Calculated properties

the cubic HfS2(0 0 1) surface (No. 227) (film 12.8 angstroms in thickness) was studied in DFT (r2SCAN), where its CBM depth below vacuum equals 5.1 eV. Within DFT (r2SCAN), the orthorhombic PtGeS(1 0 0) surface (No. 29) (film 5.9 angstroms in thickness) is found to have a CBM depth below vacuum of 4.6 eV.